First-principles data

At the HISS level, C_O-H complex near the a-HfO2/a-InGaZnO4 interface (d_int = 6.1 Å (in a-InGaZnO4, from interface #1)) (remark: one site in one model; includes a wider rearrangement of the stack; an unsure charge correction; its depth differs with its charge; not checked against measurements) shows a H binding energy at fixed charge state q = +4 (free-atom reference, positive = bound) of 0.18 eV.

According to HISS, an O vacancy with added H near the interface of amorphous HfO2 on amorphous Al2O3 (0.9 Å into the amorphous Al2O3 from interface 1) (remark: one site in one model; not checked against measurements) has a H binding energy at fixed charge state q = +1 (free-atom reference, positive = bound) of 3.99 eV and a H binding energy at fixed charge state q = 0 (free-atom reference, positive = bound) of 2.40 eV.

At the HSE06 hybrid DFT level, a C dangling bond with three Si neighbors and an added H atom near the polar 4H-SiC/SiO2 interface in model 3 (0.9 Å deep in 4H-SiC, interface 2, C-face (000-1) 4H-SiC/SiO2) (remark: one site in one model; a lower structure may be missing; this method missed its lab check) shows a H binding energy at fixed charge state q = 0 (free-atom reference, positive = bound) of 4.48 eV, an energy required to remove the bound H as a free atom when the Fermi level lies at the 4H-SiC valence band maximum (VBM) of 4.48 eV, a H binding energy relative to the gas-phase atom (positive when bound, EF midway between the VBM and CBM of 4H-SiC) of 4.48 eV and a H binding energy Eb (free-atom reference, positive if bound, EF at the 4H-SiC CBM) of 3.14 eV.

At the r2SCAN meta-GGA level, O on N's site with added H near the interface of Si3N4 on the polar faces of Al0.25Ga0.75N (site in Al0.25Ga0.75N, distance to interface 1 = 4.1 Å, Al0.25Ga0.75N(0001) metal face next to Si3N4) (remark: one site in one model; the passivant doesn't stay bonded at the defect; its depth differs with its charge; not checked against measurements) shows an E_bind(H) (relative to the isolated atom, εF at the VBM of Al0.25Ga0.75N, positive if exothermic) of 2.27 eV and an energy gain on capture of a neutral H atom from vacuum (Fermi level at the centre of the Al0.25Ga0.75N gap, positive if exothermic) of 0.82 eV.